DFT results

DFT-r2SCAN predicts that a (010)-oriented surface of α-C2SH (Ca2SiO3(OH)2) (CaO2-terminated, with CaO beneath) has an energy of occupied surface states above the valence band maximum of 0.53 eV, a bulk CBM minus lowest unoccupied surface-state energy of 0.62 eV and a mean tensile surface stress (τ_11 + τ_22)/2 of 0.1 N/m. DFT-r2SCAN gives o-Zr3N4(100) surface (ZrN-terminated, with N beneath) an energy of occupied surface states above the valence band maximum of 0.10 eV and a mean tensile surface stress (τ_11 + τ_22)/2 of 0.0 N/m. DFT-r2SCAN predicts that BaZn2Si2O7(111) surface [Cmcm] (Ba-terminated, with 2 O beneath) has an energy of occupied surface states above the valence band maximum of 0.13 eV and a mean tensile surface stress (τ_11 + τ_22)/2 of -0.2 N/m. DFT-r2SCAN predicts that the (101) surface of Ge [P43212] (ending in Ge over 2 Ge) has an energy of occupied surface states above the valence band maximum of 0.21 eV, a bulk CBM minus lowest unoccupied surface-state energy of 0.19 eV and a mean tensile surface stress (τ_11 + τ_22)/2 of 0.8 N/m. r2SCAN+U predicts that the (11-20) surface of SrMnF6 [R-3m] (ending in 2 F over SrMnF2) has an energy of occupied surface states above the valence band maximum of 0.12 eV and a mean tensile surface stress (τ_11 + τ_22)/2 of 1.0 N/m. DFT-r2SCAN gives Ba3SrNb2O9(10-14) surface [P63/m] (terminated by 2 O, with O beneath) an energy of occupied surface states above the valence band maximum of 0.39 eV, a bulk CBM minus lowest unoccupied surface-state energy of 0.50 eV and a mean tensile surface stress (τ_11 + τ_22)/2 of 0.7 N/m. r2SCAN+U predicts that the (100) surface of WOF3 [P212121] (ending in F (out of OF) over F, F, W, O (out of OF), OF, W, F, F, F, F, W, OF and OF) has an energy of occupied surface states above the valence band maximum of 0.79 eV and a mean tensile surface stress (τ_11 + τ_22)/2 of -0.1 N/m. r2SCAN+U gives MnCrGeO6(110) surface [P42nm] (terminated by 3 O, with Mn2Cr2Ge2O6 beneath) an energy of occupied surface states above the valence band maximum of 0.14 eV and a mean tensile surface stress (τ_11 + τ_22)/2 of 1.4 N/m.